First-principles data

Crystal & Symmetry & Case & Method & Remark & Result \\
\hline
reduced-density amorphous InGaZnO$_4$ (ρ = 4.75 g cm⁻³) & - & 96 O atoms, defect-free, melt-quenched sample 2 & r2SCAN with semicore states & such values missed their lab check; a learned potential made the glass & mean absolute ¹⁷O quadrupolar coupling constant C_Q over all sites 4.35 MHz; mean absolute ¹⁷O C_Q of the 73 OM3 sites (M = metal) 4.89 MHz; mean absolute ¹⁷O C_Q of the 23 OM4 sites (M = metal) 2.65 MHz \\
bare TiN(100) versus amorphous SiO$_2$ with 4.1 OH per nm² & - & initial uptake of (2,4-dimethylpentadienyl)(ethylcyclopentadienyl)ruthenium after the inhibitor ethanol (100 Pa; a layer with a one-molecule gap in each cell wherever it stays), partial pressure of the precursor: 10 Pa & transition-state theory on optB88-vdW//r2SCAN+rVV10 (no better than guessing on published processes) & r2SCAN+rVV10 missed its lab check on sticking probabilities; first steps on ideal surfaces, not a film's selectivity; one patch of a glass that a learned potential made; the slab has a lower form; this approach missed its lab check on selectivity; uptake on SiO2 is rough; uptake on TiN(100) is rough & log₁₀ of the uptake-rate ratio of TiN(100) to SiO$_2$ at 250 °C -34.3; log₁₀ of the uptake-rate ratio of TiN(100) to SiO$_2$ at 350 °C -29.8 \\
aqueous complexation reaction [Cu(NH$_3$)$_3$(H$_2$O)$_2$]2+ + NH$_3$ = [Cu(NH$_3$)$_4$(H$_2$O)]2+ + H$_2$O & - & - & r2SCAN-D4/SMD//B3LYP-D4 with 12 explicit outer waters & the same calculation in ωB97M-V/SMD missed its lab check; the method's mean absolute error on like measurements is 1.9 log units & lg K for complex formation at 25 °C 1.9 \\
amorphous Al2SiO5 & - & one He atom, at one cell's bottleneck, in a ring of 4 Al, 2 Si and 6 O atoms, centred 1.73 Å from the nearest atom of the undisturbed glass, closest contact He to O 2.11 Å & r2SCAN+rVV10 & a learned potential made the glass & hopping distance for the barrier crossing 5.8 Å; net displacement of the most displaced host atom in the barrier-crossing event 0.3 Å; single-jump E$_a$ from the less stable side (coarser settings) 0.18 eV; energy barrier for that single jump from its lower-energy side at coarser settings 0.71 eV \\
Al & No. 225 & pair of fluorine atoms substituting for aluminum in off-center positions, 108-site supercell, 2.56 Å apart, on lattice sites 2.82 Å apart, sharing no host neighbours, one F beside 2 Al, one F beside 3 Al & DFT (r2SCAN) & this method missed its lab check on indium's pairs in Cu and Ag; may include binding to the vacancy beside F; the interaction reaches far, so further shells and periodic images may matter & E$_b$ (positive if bound) 0.816 eV \\
180° DW on (010) in o-Hf$_{0.75}$Zr$_{0.25}$O$_2$ (Pca21) & - & with the tetragonal pattern kept and the polar layers shifted by half a cell, cations ordered with one Zr in each 12-atom cell & r2SCAN+rVV10 & not checked against measurements & calculated band-gap energy (of a single domain, on the supercell's k-mesh) 4.70 eV; calculated band-gap energy (with the walls, on the supercell's k-mesh) 4.57 eV; valence-band edge shift with respect to the single domain 0.12 eV; conduction-band edge shift relative to a single domain -0.01 eV \\
gaseous SiMe3I⁻ & - & doublet, in loosely held pieces, anion of: iodotrimethylsilane & ωB97X-D3(BJ) & the ion is at best metastable & Si Hirshfeld charge 0.23 e; I Hirshfeld charge -0.79 e; Hirshfeld spin population on the Si atom 0.73; Hirshfeld spin population on the I atom 0.00 \\
4H-SiC & No. 186 & vacancy–vacancy complex ($\mathrm{V_{C}}$–$\mathrm{V_{C}}$), both on k sites of C, spin moment 0 μB in charge state 0 and 1 μB in charge state -1 & r2SCAN + one-dimensional multiphonon theory with HSE06 coupling & from an extrapolated curve; such values missed their lab check badly, and real capture can be far faster & σ$_n$ (direct multiphonon, 300 K, q = 0) 1.2e-15 cm² \\